Calculated properties

Within r2SCAN meta-GGA, Ge on Ga's site next to interstitial N in wurtzite GaN (P63mc) (charge 0, atom: N with 1 N at 1.43 Å and 2 Ga at 1.84 Å, part of the defect) is found to have a ground-state partial charge on nitrogen from Bader analysis of -1.11 e and a change in N Bader charge relative to the perfect crystal of 0.50 e.

Cu (Fm-3m) (in tension along [100], other stresses relaxed) was studied in r2SCAN meta-GGA, where its min. phonon freq. (5% tensile strain, small-supercell q-points, excl. Γ acoustic modes, imaginary if < 0) equals 2.92 THz and its min. phonon freq. (7.5% tensile strain, small-supercell q-points, excl. Γ acoustic modes, imaginary if < 0) equals 2.55 THz.